Computed values

r2SCAN and PBEsol+U predicts that Lu5Ru2O12 (C2/m, #12) has a highest polar LO phonon frequency of 798 cm⁻¹.
DFT-r2SCAN gives SrCu2S2 (Pnma, #62) (remark: without LO-TO splitting) a highest optical phonon frequency at Γ of 323 cm⁻¹.
r2SCAN+rVV10 predicts that ordered BaTe0.25Se0.25S0.5 (P2/m, #10) has a 1D u_rms(Ba) at 298 K of 0.105 Å, a 1D u_rms(Te) at 298 K of 0.103 Å, a 1D u_rms(Se) at 298 K of 0.110 Å and a 1D u_rms(S) at 298 K of 0.109 Å.
DFT-r2SCAN gives Sr2CuZnO2Se2 (P3m1, #156) a u_rms of Sr along c at 298 K of 0.119 Å, a root-mean-square displacement of strontium perpendicular to the c axis at 298 K of 0.092 Å, a u_rms of Cu along c at 298 K of 0.106 Å, a root-mean-square displacement of copper perpendicular to the c axis at 298 K of 0.118 Å, a u_rms of Zn along c at 298 K of 0.103 Å and a root-mean-square displacement of zinc perpendicular to the c axis at 298 K of 0.110 Å.
HSE06 + SOC predicts that free holes in Al7BN8 (Cm, #8) has a thermopower at 900 K for a doping level of 1e+18 cm⁻³ of 777 μV/K, a thermopower at 900 K for a doping level of 1e+19 cm⁻³ of 579 μV/K, a thermopower at 900 K for a doping level of 1e+20 cm⁻³ of 384 μV/K and a thermopower at 900 K for a doping level of 1e+21 cm⁻³ of 210 μV/K.
DFT-HSE06 gives Sr2TaO3N (Immm) a clamped-ion dielectric permittivity ε(∞) of 4.86, a refractive index of 2.20, an optical anisotropy Δn of 0.436, a normal-incidence reflectance below the band gap of 0.141 and a high-frequency polarizability α∞ of 13.8 Å³ per formula unit.
DFT-HSE06 predicts that BaHf(BO3)2 (R-3, #148) has a clamped-ion dielectric permittivity ε(∞) of 3.07, a refractive index of 1.75, an optical anisotropy Δn of 0.125, a normal-incidence reflectance below the band gap of 0.075 and a high-frequency polarizability α∞ of 12.7 Å³ per formula unit.
HSE06 + SOC predicts that ordered Hg0.25Zn0.75Se (Pmn21, #31) has a Seebeck coefficient Sa of the undoped material at 900 K of -634 μV/K, an intrinsic Seebeck coefficient along the b axis at 900 K of -660 μV/K and an intrinsic Seebeck coefficient along the c axis at 900 K of -733 μV/K.
DFT-r2SCAN gives α-Zr2N2S (at 600 K) a κL ∥ a (within one 100 nm grain) of 7.2 W/m·K, a lattice thermal conductivity along the b axis within a single 100 nm grain of 7.2 W/m·K and an intragrain lattice thermal conductivity along c for a grain size of 100 nm of 3.2 W/m·K.
HSE06 + SOC gives conduction-band electrons in ordered K0.5Na0.5MgSi2O5F (C2/m, #12) a maximum power factor divided by relaxation time at 300 K of 2.9 ×10¹⁰ W/(m K² s), a maximum power factor divided by relaxation time at 600 K of 8.1 ×10¹⁰ W/(m K² s) and a maximum power factor divided by relaxation time at 900 K of 14 ×10¹⁰ W/(m K² s).
DFT-HSE06 gives CaZr(BO3)2 (R-3, #148) a clamped-ion dielectric permittivity ε(∞) of 3.14, a refractive index of 1.77, an optical anisotropy Δn of 0.128, a normal-incidence reflectance below the band gap of 0.078 and a high-frequency polarizability α∞ of 11.3 Å³ per formula unit.
HSE06 + SOC predicts that free holes in Ba2AgScO4 (P4/mmm, #123) has a thermopower at 900 K for a doping level of 1e+18 cm⁻³ of 807 μV/K, a thermopower at 900 K for a doping level of 1e+19 cm⁻³ of 609 μV/K, a thermopower at 900 K for a doping level of 1e+20 cm⁻³ of 414 μV/K and a thermopower at 900 K for a doping level of 1e+21 cm⁻³ of 233 μV/K.
r2SCAN + SOC predicts that HfAuIn (F-43m) (remark: The undoped crystal's own electrons and holes change the coefficient by 10 μV/K or more up to 10¹⁹ per cm³ at 600 K and up to 10²⁰ at 900 K, and the second set's often at heavier doping and lower temperature too. Those values, of which some even have their sign reversed, hang on the gap, and on giving electrons and holes the same relaxation time. HSE06 gives these bands a gap of 0.51 eV) has an undoped Seebeck coefficient α at 300 K (scattering rate ∝ DOS) of -576 μV/K, an undoped Seebeck coefficient α at 600 K (scattering rate ∝ DOS) of -310 μV/K and an undoped Seebeck coefficient α at 900 K (scattering rate ∝ DOS) of -224 μV/K.
DFT-r2SCAN predicts that Li2ZnGeO4 (Pmn21, #31) has a powder d_eff of 0.57 pm/V, a d_max for E(2ω) ∥ E(ω) of 1.37 pm/V and a Miller coefficient of 0.061 pm/V.
DFT-r2SCAN predicts that Na(C2H5O2N)(NO3) (Cc, #9) has a clamped-ion dielectric permittivity ε(∞) of 2.27, an ionic permittivity of 3.53, a refractive index of 1.51, an optical anisotropy Δn of 0.139, a normal-incidence reflectance below the band gap of 0.041 and a high-frequency polarizability α∞ of 10.5 Å³ per formula unit.
r2SCAN+U predicts that Bi5Fe2O12 (C2/m) has a mean vibrational frequency of 270 cm⁻¹, a Debye temperature θD from the average phonon frequency of 518 K, a largest phonon band gap of 0 cm⁻¹, a vibrational zero-point energy of 50.2 meV atom⁻¹ and a specific heat at constant volume at 298 K of 0.298 J/(g K).
r2SCAN + SOC gives HgGeS (P3m1, #156) (remark: The undoped crystal's own electrons and holes change the coefficient by 10 μV/K or more up to 10¹⁸ per cm³ at 600 K and up to 10¹⁹ at 900 K, and the second set's often at heavier doping and lower temperature too. Those values hang on the gap, and on giving electrons and holes the same relaxation time. r2SCAN usually makes a gap too narrow. HSE06 gives these bands a gap of 0.94 eV) a σ/τ at zero doping and T = 600 K of 0.013 ×10¹⁸ per Ω m s and a σ/τ at zero doping and T = 900 K of 0.25 ×10¹⁸ per Ω m s.
DFT-r2SCAN gives NbSb3O8 (Pc, #7) (at 300 K) a κL ∥ a (within one 100 nm grain) of 1.8 W/m·K, a lattice thermal conductivity along the b axis within a single 100 nm grain of 2.7 W/m·K and an intragrain lattice thermal conductivity along c for a grain size of 100 nm of 2.3 W/m·K.
HSE06 + SOC predicts that electrons in Ca3MoO6 (R-3) has a thermopower at 600 K for a doping level of 1e+18 cm⁻³ of -752 μV/K, a thermopower at 600 K for a doping level of 1e+19 cm⁻³ of -554 μV/K, a thermopower at 600 K for a doping level of 1e+20 cm⁻³ of -356 μV/K and a thermopower at 600 K for a doping level of 1e+21 cm⁻³ of -161 μV/K.
r2SCAN+rVV10 and r2SCAN gives alpha-Mg3Sb2 a phonon frequency ω of the mode with the highest Raman intensity of 123 cm⁻¹, a percentage contribution of the strongest mode to the total integrated Raman intensity of 60, a Raman efficiency (strongest line) of 7000 ×10⁻⁹ per cm per sr, a Raman efficiency summed over all modes of 12000 ×10⁻⁹ per cm per sr and an average high-frequency dielectric constant ε∞ of 11.26.
r2SCAN + SOC gives Zn5TeSe4 (I-4m2) an undoped Seebeck coefficient α at 900 K (scattering rate ∝ DOS) of -774 μV/K.
r2SCAN+U predicts that SrMo2O2(P2O7)2 (P21/c, #14) (at 300 K) has a size of cubic forces relative to harmonic forces in per cent for classical thermal motion of 13, a percent 4-phonon contribution to τ⁻¹ of heat-carrying phonons of 26 and a coherence contribution to lattice thermal conductivity in percent of 26.
DFT-r2SCAN gives ordered Ba0.75Sr0.25F2 (I4/mmm, #139) (at 300 K) a frequency at 50% cumulative lattice thermal conductivity for 100 nm grains of 60 cm⁻¹ and a frequency at 90% cumulative lattice thermal conductivity for 100 nm grains of 181 cm⁻¹.
PBEsol on HSE06 bands predicts that conduction-band electrons in ordered In0.5Al0.5N (Pmc21, #26) has an energy of the highest-frequency phonon mode of 100 meV.